Compound; Case; Method; Remark; Nuclear quadrupole interaction constant C_Q(¹¹⁵In) [MHz]
InGaZnO4 (amorphous, quench rate = 3 K/ps); "In atom (bonded to 5 O; to 6 O without the defect; 2.69 Å from the defect) at an O vacancy holding one H (charge +1; as H on metal; the missing O was bonded to 3 In and 1 Zn; nearest metals Zn at 2.0 Å, In at 2.0 Å, In at 2.7 Å, In at 3.1 Å and Ga at 3.3 Å)"; LAK on r2SCAN geometries; "such values missed their lab check, which had only other elements; a learned potential made the glass"; -130